First-principles data

## dicopper oxide in Pn-3m, complex of N at the O position and a H interstitial defect, in the q = 0 charge state
r2SCAN results
remark: such values missed their lab check, which had only other elements
Cu 2p binding-energy shift from the defect-free crystal in the initial-state approximation (average of 2 atoms 1.9 Å from the defect center): -0.04 eV
ΔE_B(Cu 2p) w.r.t. perfect bulk (initial-state approx., 1 atom, 2.1 Å from defect center): 0.09 eV
ΔE_B(Cu 2p) w.r.t. perfect bulk (initial-state approx., 1 atom, 2.3 Å from defect center): 0.13 eV
ΔE_B(Cu 2p) w.r.t. perfect bulk (initial-state approx., 1 atom, 2.8 Å from defect center): 0.10 eV
Cu 2p binding-energy shift from the defect-free crystal in the initial-state approximation (average of 2 atoms 3.0 Å from the defect center): -0.07 eV
ΔE_B(Cu 2p) w.r.t. perfect bulk (initial-state approx., 1 atom, 3.3 Å from defect center): -0.05 eV